DFT results

HfVS3Te (space group P3m1), +1.5% biaxial strain in the (0001) plane by r2SCAN+rVV10 -> lattice strain Δd/d0 of the (0001) planes -0.966 %
Pb2CdSnSe2S2 (space group No. 6), +1.6% biaxial strain in the (100) plane by SOGGA11 -> volume per atom 25 Å3/atom
YAu4Ag2 intermetallic (space group No. 139) by MS2 -> formation energy -0.4 eV per atom
SnAsSe2 (space group No. 11) by SevenNet-l3i5 (machine-learned potential) -> formation energy -0.2 eV per atom
yttrium nickel oxide YNi2O6 (space group No. 162) by TPSS -> average DOS within approximately ±0.2 eV of the Fermi level 0.617 states/eV per atom, spin polarization P close to the Fermi level -67.40 %, max. atomic spin moment ms 0.109 μB
Ca2RuO4 (space group Cmce), at 4 GPa by HSE06 -> theoretical electronic band gap 0.0 eV
C4H6O2 (space group No. 14) by DD-RSH-CAM -> theoretical electronic band gap 7.1 eV
ordered Sn0.5Ge0.5Si2C2 (space group No. 8), at 6 GPa by r²SCAN -> distance from Si to its farthest first-shell neighbor 1.928 Å, relative change in volume ΔV/V0 -3.343 %
Ni4CoAl5 (space group P4/mmm) by SevenNet-0 (machine-learned potential) -> GH 44.77 GPa, E_Hill 123.6 GPa, stiffness matrix element C11 198.4 GPa, stiffness matrix element C12 157.6 GPa, stiffness matrix element C13 158.7 GPa, stiffness matrix element C33 204.1 GPa
RuNi3Cu4 intermetallic (space group No. 35) by vdW-DF-C09 -> total magnetic moment per atom 0.1 Bohr magnetons per atom
WRu2Zn intermetallic (space group No. 225) by MACE-MPA-0 (machine-learned potential) -> GH 106.5 GPa, E_Hill 286.1 GPa, stiffness matrix element C11 396.4 GPa, stiffness matrix element C12 258.0 GPa, stiffness matrix element C44 142.2 GPa, νH 0.343
Fe3Sn2Ge (space group P6/mmm), spins up-up-down by r²SCAN -> spin polarization P close to the Fermi level 4.30 %, max. atomic spin moment ms 2.456 μB
Ca3Li4In2 intermetallic (space group No. 12) by PBEsol -> volume per atom 24 Å3/atom
TaIr3 (space group I4/mmm) by LDA -> average DOS within approximately ±0.2 eV of the Fermi level 0.551 states/eV per atom
Ti2Fe2Co2AlGa (space group P-4m2) by HSEsol -> theoretical minimum direct band gap 1.139 eV
Mg3S2Te (space group No. 164), -3% uniaxial strain along [11-20] by HSE06 -> theoretical minimum direct band gap 1.512 eV, elastic strain energy 6.780 meV atom⁻¹, tension-positive uniaxial stress -3.668 GPa